- pair of neutral La and Pb atoms in vacuum, lowest-energy electronic state found: scalar-relativistic r2SCAN energy of the next electron configuration found above the lowest (1 Å apart) 0.12 eV, energy of the next electron configuration found above the lowest (1.1 Å apart) 0.44 eV, energy of the next electron configuration found above the lowest (1.2 Å apart) 0.04 eV, energy of the next electron configuration found above the lowest (1.3 Å apart) 0.57 eV, energy of the next electron configuration found above the lowest (1.4 Å apart) 0.71 eV, energy of the next electron configuration found above the lowest (1.5 Å apart) 0.62 eV
- pair of neutral La and Re atoms in vacuum, lowest-energy electronic state found: scalar-relativistic r2SCAN energy of the next electron configuration found above the lowest (0.5 Å apart) 0.03 eV, energy of the next electron configuration found above the lowest (0.6 Å apart) 0.13 eV, energy of the next electron configuration found above the lowest (0.7 Å apart) 0.13 eV, energy of the next electron configuration found above the lowest (0.8 Å apart) 0.45 eV, energy of the next electron configuration found above the lowest (0.9 Å apart) 0.46 eV, energy of the next electron configuration found above the lowest (1 Å apart) 0.46 eV